First-principles data

1. bare Ge(001)-2×1 surface, reaction PH3(g) → PH2* + H* (dissociative adsorption; PH2 goes to the B atom and H to the Ge atom) at the two atoms of one dimer (bare Ge and bare B), 2.56 nm² surface cell: r2SCAN+rVV10 P-B distance at the transition state (a bond that the reaction forms) 1.91 Å, H-Ge distance at the transition state (a bond that the reaction forms) 1.86 Å, P-H distance at the transition state (a bond that the reaction breaks) 1.70 Å, lower bound on the transition state's imaginary frequency 873 cm-1